Simulation summary

Crystal	Case	Functional	Remark	Result
La-doped ferroelectric orthorhombic ZrO$_2$ (Pca2_1, 12.5% of cation sites) with charge-compensating vacancies on 3.12% of the O sites and the dopants successively filling adjacent cation planes perpendicular to the a axis	zero stress, Zr$_{28}$La$_4$O$_{62}$ supercell, lowest-energy unconstrained polarization switching path found for 32 formula units	HSE06 on r2SCAN+rVV10 geometries	a more distorted form of the stress-free polar phase is lower	calculated energy gap (at the transition state) 4.62 eV
LaScO$_3$ perovskite	(110) film, +2% biaxial epitaxial strain, Pnma	HSE06 on r2SCAN+rVV10 geometries	not checked against measurements	calculated energy gap 5.93 eV
wurtzite Al0.75Sc0.25N with Lu on 2.08% of the cation sites	stress-free, one quasi-random Al35Sc12LuN48 cell	r2SCAN+rVV10	the same calculation in HSE06 missed its lab check	calculated energy gap (counting any defect levels) 3.92 eV
180° ferroelectric domain wall lying in the (31-40) plane of wurtzite CdSe	IDB* with kinks 3.5 u.c. apart, migration step = shift of the existing kinks	HSE06 on r2SCAN+rVV10 geometries	not checked against measurements; small changes of the gap are unreliable	calculated energy gap (of a single domain, on the supercell's k-mesh) 1.53 eV; calculated energy gap (with the walls, on the supercell's k-mesh) 1.56 eV; VBM shift relative to a single domain 0.00 eV; ΔE$_{CBM}$ (vs. single domain) 0.03 eV